Formula  Space group  Case  Method  Remark  γ<sub>surf</sub> [J/m²]
dihafnium silicide  P-62m  (10-10) facet, thickness t = 6.3 Å  HSEsol  doubtful: it includes the strain energy of another functional's geometry  2.55